DFT results

Within DFT-PBEsol, YTlGeBr6 [No. 149] is found to have an enthalpy of formation of -1.4 eV/atom.
Within DFT-r2SCAN, a Hf4AuGeN2(11-20) slab [No. 187] (8.0-Å-thick slab) is found to have an avg. NN distance rNN of 2.301 Å, an extent of the slab's atomic coordinates along the surface normal of 6.761 Å and a min. internuclear distance of 2.074 Å.
The (100) surface of LaRuNAs [P4/nmm] (4.0 Å film) was studied in DFT-HSE06, where its electron work function equals 3.1 eV.
A phosphorus substitutional on nitrogen (P_N) (next to 1 Al and 2 Si) in SrAlSiN3 [No. 4] (1 out of 24) was studied in DFT-r2SCAN, where its cell parameter a equals 5.784 Å, its b lattice parameter equals 5.231 Å, its lattice parameter c equals 5.723 Å, its average distance from the impurity site to the 3 nearest atoms equals 2.186 Å and its volume change per atom equals 3.147 %.
Within DFT-r2SCAN, a La4YSe5(110) slab [No. 139] (11.9-Å-thick slab) is found to have an electron work function of 2.5 eV.
Within DFT-r2SCAN, Co4AlB [No. 97] is found to have a density of states N(E) averaged over approximately EF ± 0.4 eV of 0.767 states/eV per atom, a DOS spin polarization near EF of -70.94 %, a largest local spin magnetic moment μ_spin of 1.517 μB and an E_mix (ref. Co2B and Co2Al, both I4/mcm) of 116.8 meV atom⁻¹.
Within HISS, a two-dimensional (2D) nanosheet of GaS2 [No. 2] (3-layer-thick film) is found to have a theoretical bandgap of 2.7 eV.
A neutral missing bismuth atom (v_Bi) (11-fold site) in Mg8Pt2Bi3 [No. 65] (supercell of 26 atoms) was studied in DFT (LDA), where its density of states N(E) averaged over approximately EF ± 0.4 eV equals 0.341 states/eV per atom.
Within DFT-HSE06, Ir5Rh4 [No. 71] (remark: doubtful: it includes the strain energy of another functional's geometry) is found to have an enthalpy of formation of 0.0 eV/atom.
Within DFT-r2SCAN, a neutral interstitial xenon atom (Xe_i) in CsCdVCl6 [No. 149] (27-atom supercell, elemental reference states) (remark: doubtful: the cells may be in different spin or electronic states, so their differences needn't come from the stated change) is found to have a formation energy E_f of 0.0 eV.
Within DFT-HSE06, a Ti4AgZn(110) slab [No. 123] (4.2-Å-thick slab) is found to have a theoretical bandgap of 0.0 eV.
an YRu2CP(100) slab [No. 63] (7.5-Å-thick slab) was studied in SOGGA, where its electron work function equals 4.1 eV.
Neutral copper on the palladium site (Cu_Pd) (site 1 of 5) in MnPd14Cu [No. 123] (supercell of 32 atoms) was studied in DFT-r2SCAN, where its mean radial displacement of the defect's first coordination shell (positive outward) equals -0.030 Å and its max. displacement of host atoms equals 0.033 Å.
A cadmium substitutional on gallium (Cd_Ga) in Ba5Ga2Al3Sn [No. 187] (12.5% Cd substitution) was studied in optB88-vdW (remark: doubtful), where its density of states N(E) averaged over approximately EF ± 0.4 eV equals 0.433 states/eV per atom.
Sn4AsTe7 [P-3m1] was studied in optB88-vdW, where its density of states N(E) averaged over approximately EF ± 0.4 eV equals 0.440 states/eV per atom.
A neutral Zn-on-Te antisite (next to 4 Zn) in HgZn3STe3 [P3m1] (32-atom cell, from the pure elements) was studied in r2SCAN+SOC (remark: doubtful: it includes the strain energy of another functional's geometry), where its formation energy E_f equals 3.4 eV.